Simulation summary

Q: What does HSE06+D3 give for LiYCl4 (C2/m)?
A: The volume is 25.8 Å³ per atom.

Task: estimate the PET-OMAD-S (machine-learned potential) result for HfTa2Nb2 (C2/m).
Answer: volume 18.3 Å³ per atom

Task: estimate the HSE result for La2PdTe (R-3m).
Answer: volume 31.3 Å³ per atom

Q: What does r²SCAN give for Ti4Zr3VGe4 (I-42m)?
A: The volume is 17.6 Å³ per atom.